{"formula": "Hf0.5Zr0.5O2 (polar orthorhombic, No. 29) doped with Y and Nb on 12.5% and 12.5% of the cation sites respectively", "case": "unstressed, disorder represented by a single Hf12Zr12Y4Nb4O64 quasirandom cell", "xc": "LDA", "remark": "not checked against measurements", "mean optical permittivity": 5.46}
{"formula": "4H-SiC", "sg": "P6_3mc, #186", "case": "substitutional Ir impurity at the Si site (Ir_Si), Si_h site, net magnetic moment 1 μB when the charge is 0 and 2 μB when it is -1", "xc": "DD-r2SCAN", "remark": "such barriers missed their lab check, and real ones can be far lower", "Marcus capture barrier (electron capture at charge 0) [eV]": 0.47}
{"formula": "the reaction Ru(cymene)(chd)* → Ru(cyclo[C(C(CH3)2)CHCHC(CH3)CHCH])(chd)* + H* on Ru(0001) precovered with 3.8 NH per nm²", "case": "1.59 nm² cell, chd: 1,3-cyclohexadiene, cymene: p-cymene", "xc": "RPBE//rev-vdW-DF2", "remark": "the barrier may be too high, as the path starts above the reactants' lowest state; the reactant is unbound in this method, so this means little", "activation barrier from the adsorbed reactant [eV]": 2.07}
{"formula": "Ag_2/MgO(100) (clean surface)", "case": "no chemical reaction with the support", "xc": "r2SCAN+rVV10", "remark": "this method missed its lab check", "energy of the heaped or upright form less the flat-lying form [eV]": -0.11}
{"formula": "porous methylated silica glass (SiCOH) containing two CH3 groups per three Si (modeled by Si27C18O45H54)", "case": "reaction Si-O + HF → Si-F + H-O of one molecule with one Si-O bond, at the top of the barrier, where Si bonded to 3 O and 1 C is attacked and O bonded to 2 Si (bond angle 136°) leaves, for one 1.62 Å bond chosen for a low TS", "xc": "r2SCAN+rVV10", "remark": "the glass is a bond-switching model; the highest of 2 saddles", "imaginary wavenumber with the rest of the glass held still [cm-1]": 224, "distance from the attacked Si to the leaving O [Å]": 1.77, "distance from the attacked Si to the molecule's F [Å]": 1.99, "distance from the molecule's F to the transferred H [Å]": 1.37, "distance from the leaving O to the transferred H [Å]": 1.06}
{"formula": "zircon-type ZrSiO4", "case": "substitutional Hf impurity at the Zr site (Hf_Zr), under the most favourable growth conditions for the dopant, Δμ_Hf = -2.12 eV and Δμ_Zr = -1.96 eV relative to the elemental phases", "xc": "r2SCAN with HSE06 band edges", "remark": "not checked against measurements", "formation energy with Fermi level at valence band top (charge 0) [eV]": 0.01, "formation energy with Fermi level in mid gap [eV]": 0.01}
{"formula": "MoP", "sg": "P-6m2, #187", "case": "freestanding nanowire (growth direction [2-1-10], diameter 0.58 nm), longitudinal transport at 300 K, one 6-atom Mo3P3 unit per period", "xc": "PBEsol on rescaled r2SCAN geometries", "remark": "not checked against measurements; functionals differ widely on its moments; its moments gain little, and may vanish with more k-points", "ballistic conductance [G₀]": 3.93, "ballistic conductance per cross-sectional area [×10¹⁵ S/m²]": 1.15, "ratio to the bulk's ballistic conductance per area": 1.84, "ratio to the bulk's conductivity (at the same constant relaxation time)": 1.43}
{"formula": "H3PO4-promoted aqueous hydrolysis of the B–O bond in the borosilicate glass model cluster BF2–OSi(OH)3", "case": "3 additional explicit water molecules, 1 M etchant, associative mechanism", "xc": "PBE0-D3(BJ)/SMD//B3LYP-D4", "remark": "this method missed its lab check", "Gibbs energy barrier at 25 °C (largest rise from the reactants or any minimum reached first, even off the path) [kJ/mol]": 44.2, "log10 of the Eyring rate per bond in s⁻¹ (25 °C, 1 mol/L of etchant)": 5.0}
{"formula": "formation of InCl2 and SiCl4 from InCl3 and SiCl3 via gas-phase abstraction", "xc": "r2SCAN-D4 on a saddle from the learned potential OrbMol-v2", "remark": "not checked against measurements; DFT didn't confirm this saddle", "transition-state electronic energy relative to the separated reactants (doublet path) [kJ/mol]": -27.2}
{"formula": "amorphous InGaZnO4", "case": "O atom (of a hydroxyl; neighbours Zn at 1.99 Å (which has 5 O), Ga at 2.01 Å (5 O), Zn at 2.25 Å (4 O); H at 0.989 Å; 0.99 Å from the defect) at interstitial H (charge +1; as a hydroxyl; nearest metals Ga at 2.5 Å, Zn at 2.5 Å, Zn at 2.7 Å, Ga at 2.7 Å and Ga at 2.8 Å), 1 eV broadening, energy scale calibrated to ZnO's measured peak", "xc": "r2SCAN with half a core hole", "remark": "not checked against measurements; a learned potential made the glass; includes a lasting rearrangement of the glass", "peak cross-section of the O K-edge absorption (1st of 2 peaks) [Mb]": 0.80, "peak cross-section of the O K-edge absorption (2nd of 2 peaks) [Mb]": 1.72}
{"formula": "aqueous cleavage of the Si-H bond of Si(SiH3)(CH3)(OH)-H (a cluster model of silicon with carbon) by water", "case": "alternative associative route rather than the lowest found, in neat water with 3 additional explicit waters", "xc": "ωB97M-V/C-PCM//B3LYP-D4", "remark": "this method missed its lab check", "Gibbs energy barrier at 25 °C (largest rise from the reactants or any minimum reached first) [kJ/mol]": 135.3}
{"formula": "hydrogenated amorphous carbon with 36 atomic percent hydrogen (simulated as C96H54)", "case": "one H2 molecule, most stable site in a single supercell, center 2.8 Å from the nearest unperturbed host atom, shortest guest–host distance d(H–H) = 2.56 Å", "xc": "r2SCAN+rVV10", "remark": "not checked against measurements; the glass is a bond-switching model", "solution energy (from the free gas, negative if bound) [eV]": -0.13, "zero-point correction to the solution energy [eV]": 0.04}